Simulation summary

Crystal & System & Method & Remark & Resistivity added by grain-boundary scattering (10 nm wide trench) [μΩ cm] & Resistivity added by grain-boundary scattering (20 nm wide trench) [μΩ cm] \\
\hline
polycrystalline hcp Ru interconnect line with no liner & aspect ratio 2, 295 K, diffuse walls, grain length = line width & r2SCAN + a Boltzmann-Landauer line model & not checked against measurements; some of the line model's inputs missed their lab checks; the functionals differ widely on the bulk resistivity; the grain boundaries' resistance may not be converged & 7.18 & 3.59 \\